1. Cu2AuSi (Pnma): r2SCAN meta-GGA density of states at the Fermi energy 0.35 per eV per atom
2. Ti$_3$SiCN (P$\bar{3}$m1, #164): r2SCAN meta-GGA density of states at the Fermi energy 0.26 per eV per atom
3. Mg14NiZn (Amm2): r2SCAN meta-GGA density of states at the Fermi energy 0.32 per eV per atom
4. Y8Au3Te4Se (R-3m): r2SCAN+rVV10 density of states at the Fermi energy 0.68 per eV per atom
5. Ca2PtGe (P21/m): r2SCAN meta-GGA density of states at the Fermi energy 0.31 per eV per atom
6. PtPSe4 (C2/m): r2SCAN+rVV10 density of states at the Fermi energy 0.43 per eV per atom
7. Rb$_3$LiHg$_2$F$_9$ (P$\bar{3}$m1, #164): r2SCAN meta-GGA density of states at the Fermi energy 0.16 per eV per atom
8. HoIr2Si2 (P4/nmm): r2SCAN meta-GGA density of states at the Fermi energy 0.43 per eV per atom
9. Rh$_4$Sn$_3$Si (Pm, #6): r2SCAN meta-GGA density of states at the Fermi energy 0.38 per eV per atom
10. TmNiB$_4$ (Pbam, #55): r2SCAN meta-GGA density of states at the Fermi energy 0.29 per eV per atom
11. HfCuZn$_{11}$ (C2/m, #12): r2SCAN meta-GGA density of states at the Fermi energy 0.19 per eV per atom
12. Sc$_4$SiSe$_2$S (P2/m, #10): r2SCAN meta-GGA density of states at the Fermi energy 0.38 per eV per atom
13. Ca$_2$Y$_2$Pt$_3$ (R$\bar{3}$m, #166): r2SCAN meta-GGA density of states at the Fermi energy 0.65 per eV per atom
14. YbCmS$_3$ (Cmcm, #63): r2SCAN meta-GGA density of states at the Fermi energy 0.43 per eV per atom
15. Sr$_2$Ag$_{12}$Al$_5$ (R$\bar{3}$m, #166): r2SCAN meta-GGA density of states at the Fermi energy 0.28 per eV per atom
16. LaGeBi (Cmcm, #63): r2SCAN+rVV10 density of states at the Fermi energy 0.29 per eV per atom